CuV3O8 (space group C2/m) | SevenNet-l3i5 (machine-learned potential) (remark: without LO-TO splitting) | highest-frequency Γ mode without LO–TO splitting 877 cm^-1
RbCaRhF6 (space group F-43m) | LDA (remark: without LO-TO splitting) | highest-frequency Γ mode without LO–TO splitting 593 cm^-1
Mo3Rh4Ir (space group Cmm2) | PET-OMat-S (machine-learned potential) (remark: without LO-TO splitting) | highest-frequency Γ mode without LO–TO splitting 209 cm^-1
Zr3SiN (space group Cmcm) | PBEsol (remark: without LO-TO splitting) | highest-frequency Γ mode without LO–TO splitting 565 cm^-1